Simulation summary

orthorhombic Sc₂V₃O₈ [Cmc2₁, No. 36]
functional: HSE06
computed E_gap: 1.61 eV

YNbO2(SeO3)2 [P21/c]
functional: HSE06
computed E_gap: 5.18 eV

MgBe2Te3 [Cmc21]
functional: HSE06
computed E_gap: 3.15 eV

rhombohedral Ti₅Al₂C₂N [R3̄m, No. 166]
functional: r²SCAN
computed E_gap: 0.00 eV